Calculated properties

Q: What does r²SCAN+rVV10 give for C11H9CuIN3O (space group P-1, #2)?
A: The average Bader volume per Cu atom is 14.1 Å^3, the average Bader volume per C atom is 10.3 Å^3, the average Bader volume per O atom is 16.2 Å^3, the average Bader volume per N atom is 13.7 Å^3, the average Bader volume per H atom is 6.3 Å^3 and the average Bader volume per I atom is 47.3 Å^3.

Q: What does r²SCAN shifted to the HSE06 gap give for Sr4Ta2O9 (space group P-3c1)?
A: The no(589 nm) is 1.93 and the refractive index along the c axis at 589 nm is 1.87.

Q: What does r2SCAN give for ScNbC2 (space group P6_3/mmc, #194)?
A: The fraction of daylight transmitted by a 10-nm-thick film is 36 %, the hyperbolic spectral bandwidth Δ(ħω) is 0.00 eV and the mean imaginary part of the interband dielectric function from 800 to 2500 nm is 29.

Q: What does r2SCAN give for Mg8Au (space group I4/mmm, #139) (remark: metallic, and in good metals electrons carry most of the heat)?
A: The K/μ is 3.19, the longitudinal wave speed cL is 4.41 km s⁻¹, the shear wave velocity is 2.07 km s⁻¹, the mean sound velocity vm is 2.33 km s⁻¹, the θD is 252 K and the minimum phonon thermal conductivity is 0.63 W/m·K.

Q: What does r2SCAN give for Ti2Zn3 (space group I4/mmm, #139)?
A: The imaginary part of the interband dielectric function at 0.5 eV is 39, the imaginary part of the interband dielectric function at 0.75 eV is 34, the imaginary part of the interband dielectric function at 1 eV is 25, the imaginary part of the interband dielectric function at 1.25 eV is 23, the imaginary part of the interband dielectric function at 1.5 eV is 22 and the imaginary part of the interband dielectric function at 2 eV is 18.

Q: What does r2SCAN give for ScNi4Ga2Al (space group R-3m, #166)?
A: The hyperbolic spectral bandwidth Δ(ħω) is 0.00 eV and the mean imaginary part of the interband dielectric function from 800 to 2500 nm is 17.

Task: estimate the r2SCAN result for Zr3AlB4 (space group Pmmm, #47).
Answer: formation energy -0.9 eV/atom

Q: What does r2SCAN give for Ta2Zn3Ge (space group P63/mmc)?
A: The plasma frequency is 3.43 eV, the rms electron group velocity at EF is 5.21 ×10⁵ m/s, the ρ0λ product is 23.1 ×10⁻¹⁶ Ω m², the smallest principal plasma frequency is 2.96 eV, the ωp,max is 4.22 eV and the product of bulk resistivity and mean free path (ρ0λ) along the optimal axis is 16.1 ×10⁻¹⁶ Ω m².

Q: What does r2SCAN give for Gd2RuOsP2O2 (space group P-4m2)?
A: The partial DOS of Gd 5d states at EF per eV and Gd atom is 0.072, the partial DOS of Gd 4f states at EF per eV and Gd atom is 0.008, the partial DOS of Ru 4d states at EF per eV and Ru atom is 0.66, the partial DOS of Os 5d states at EF per eV and Os atom is 0.56, the partial DOS of P 3p states at EF per eV and P atom is 0.14 and the partial DOS of O 2p states at EF per eV and O atom is 0.019.

Q: What does r²SCAN+rVV10 give for KCuHg2Br6 (space group P1, #1)?
A: The number of 3p electrons per potassium atom in filled states is 6.0, the barycentre of the filled part of the K 3p band referenced to the valence band edge Ev is -13.45 eV, the number of 3d electrons per copper atom in filled states is 9.8, the barycentre of the filled part of the Cu 3d band referenced to the valence band edge Ev is -0.63 eV, the number of 5d electrons per mercury atom in filled states is 9.9 and the barycentre of the filled part of the Hg 5d band referenced to the valence band edge Ev is -7.07 eV.

Q: What does r²SCAN+rVV10 shifted to the HSE06 gap give for Ag2BeSnSe4 (space group I-4)?
A: The RI (long-wavelength limit) is 2.79, the ε∞ is 7.76, the refractive index at 589 nm is 3.25, the double refraction at long wavelengths is 0.017, the birefringence at 589 nm is 0.055 and the threshold energy for direct absorption of 1 per micrometer is 1.56 eV.

Task: estimate the r²SCAN+rVV10 result for C22H42Cl4N4Pd (space group C2/m).
Answer: dNN(H–C) 1.07 angstrom, dNN(N–C) 1.33 angstrom and dNN(Pd–Cl) 2.32 angstrom

Q: What does r2SCAN give for Y8GeP3Se4 (space group R-3m, #166) (remark: metallic, and in good metals electrons carry most of the heat)?
A: The K/μ is 1.49, the longitudinal wave speed cL is 5.48 km s⁻¹, the shear wave velocity is 3.26 km s⁻¹, the mean sound velocity vm is 3.61 km s⁻¹, the θD is 374 K and the minimum phonon thermal conductivity is 0.81 W/m·K.

Task: estimate the r²SCAN+rVV10 result for C11H12N6O3 (space group Cc, #9).
Answer: number of 2p electrons per nitrogen atom in filled states 3.4 and barycentre of the filled part of the N 2p band referenced to the valence band edge Ev -5.35 eV

Task: estimate the r2SCAN result for Ba2ZnNbO6 (space group Fm-3m, #225).
Answer: number of 5p electrons per barium atom in filled states 5.9, mean energy of the filled barium 5p states measured from the Fermi level -10.16 eV, number of 3d electrons per zinc atom in filled states 9.9, mean energy of the filled zinc 3d states measured from the Fermi level -4.72 eV, number of 4d electrons per niobium atom in filled states 2.6 and mean energy of the filled niobium 4d states measured from the Fermi level -3.25 eV

Task: estimate the r2SCAN result for Mg6InGa5 (space group Immm, #71).
Answer: real part of the dielectric constant at a wavelength of 633 nm -9.6 and Im(ε) at 633 nm 18

Q: What does r²SCAN+rVV10 give for CrTeBr (space group P3m1, #156)?
A: The net spin moment is 1.0 μB/atom.

Task: estimate the r2SCAN result for Rb6U2Mo4O21 (space group P-1, #2).
Answer: electron DOS mass mde 35 m0, effective DOS Nc (T = 300 K) 5.3e+21 per cm³, energy separation between the two lowest conduction bands 0.00 eV, density-of-states mass md* for holes 19 m0, effective density of states at the valence band edge at 300 K 2e+21 per cm³ and energy offset between the first and second valence bands 0.01 eV

Task: estimate the r2SCAN result for K3TmSi2O7 (space group P63/mcm).
Answer: number of 2p electrons per oxygen atom in filled states 5.2 and barycentre of the filled part of the O 2p band referenced to the valence band edge Ev -2.16 eV

Q: What does r2SCAN give for CoNiZnAl (space group F-43m, #216)?
A: The absorption cross section per unit volume of a small sphere in water from 400 to 700 nm is 22 μm²/μm³ and the absorption cross section per unit volume of a small sphere in water from 700 to 1350 nm is 5.4 μm²/μm³.

Q: What does r2SCAN give for Na3LaBi2S6 (space group C2/m, #12)?
A: The average net Bader charge per Na atom is 0.87 e, the average net Bader charge per La atom is 1.92 e, the average net Bader charge per Bi atom is 1.38 e and the average net Bader charge per S atom is -1.21 e.

Task: estimate the r2SCAN result for Ag8Au2Ga (space group C2/m, #12).
Answer: number of 4p electrons per gallium atom in filled states 2.6 and mean energy of the filled gallium 4p states measured from the Fermi level -3.32 eV

Q: What does r²SCAN+rVV10 give for Li2Mg[B6O7(OH)6]2·2H2O (space group P-1, #2)?
A: The effective mass of holes at 10° to the b-axis is 16 m0, the hole eff. mass (22° from [101]) is 36 m0 and the hole eff. mass (14° from [10−1]) is 48 m0.

Q: What does r²SCAN+U shifted to the HSE06 gap give for CoTi(PO4)2 (space group P1, #1)?
A: The refractive index n for 589 nm light polarised at 51° to the c axis is 1.90, the refractive index at 589 nm for light polarized at 56° to a is 1.91 and the refractive index at 589 nm in a direction 33° from the b axis is 1.94.

Q: What does r2SCAN give for Ca2Ni2Zn15 (space group R-3m, #166)?
A: The principal EFG component Vzz at the Ca site is -0.18 ×10²¹ V/m², the (Vxx − Vyy)/Vzz at the Ca site is 0.00, the absolute value of the nuclear quadrupole coupling constant of calcium is 0.179 MHz, the maximum calcium nuclear quadrupole resonance (NQR) frequency is 0.038 MHz, the principal EFG component Vzz at the Ni site is -1.45 ×10²¹ V/m² and the (Vxx − Vyy)/Vzz at the Ni site is 0.00.

Q: What does r2SCAN give for FePd3Al4 (space group P4/mmm, #123)?
A: The average Bader volume per Fe atom is 18.7 Å^3, the average Bader volume per Pd atom is 21.4 Å^3 and the average Bader volume per Al atom is 6.6 Å^3.

Q: What does r²SCAN+rVV10 give for C6H9N3O5S (space group Cc)?
A: The number of 2p electrons per nitrogen atom in filled states is 3.4, the barycentre of the filled part of the N 2p band referenced to the valence band edge Ev is -6.27 eV, the number of 3p electrons per sulfur atom in filled states is 1.6 and the barycentre of the filled part of the S 3p band referenced to the valence band edge Ev is -7.07 eV.

Q: What does r²SCAN+rVV10 shifted to the HSE06 gap give for Tl3La2NdSe6 (space group C2/m, #12)?
A: The refractive index along the a axis at 589 nm is 2.89, the RI at 589 nm (along b) is 2.89 and the RI (λ = 589 nm, ⊥ ab plane) is 2.91.

Q: What does r2SCAN give for recoil-free γ-ray resonance absorption by tin-119 in Ir2TiSn (space group I4/mmm, #139)?
A: The Sn isomer shift relative to CaSnO3 or SnO2 is 1.15 mm/s, the quadrupole splitting (QS) at the Sn site is -0.32 mm/s, the principal EFG component Vzz at the Sn site is 3.87 ×10²¹ V/m² and the (Vxx − Vyy)/Vzz at the Sn site is 0.00.

Q: What does r2SCAN give for Co6Zn2CN (space group P4/mmm, #123)?
A: The absorption cross section per unit volume of a small sphere in water from 400 to 700 nm is 19 μm²/μm³ and the absorption cross section per unit volume of a small sphere in water from 700 to 1350 nm is 5.0 μm²/μm³.

Q: What does HSE06 give for Cu4MnSe4 (space group I-42m, #121)?
A: The calculated VBM–CBM gap is 0.0 eV.

Q: What does r2SCAN give for CoPt12Cu3 (space group P4/mmm)?
A: The partial DOS of Co 3d states at EF per eV and Co atom is 0.49, the partial DOS of Pt 5d states at EF per eV and Pt atom is 0.81 and the partial DOS of Cu 3d states at EF per eV and Cu atom is 0.26.